DFT results

HfInAgS$_3$ (Cmcm)
functional: HSE06
theoretical minimum vertical gap between the valence and conduction bands: 1.37 eV
theoretical band gap including spin-orbit coupling: 1.33 eV
theoretical smallest direct gap including spin–orbit coupling (SOC): 1.36 eV

C$_{12}$H$_{17}$ClN$_3$O$_6$ (Fdd2)
functional: r2SCAN+rVV10
Cl-site V$_{zz}$: 0.62 ×10²¹ V/m²
EFG asymmetry parameter η at the Cl site: 0.99
modulus of the chlorine nuclear quadrupole coupling e²Qq/h: 1.22 MHz
highest NQR transition frequency for Cl: 0.701 MHz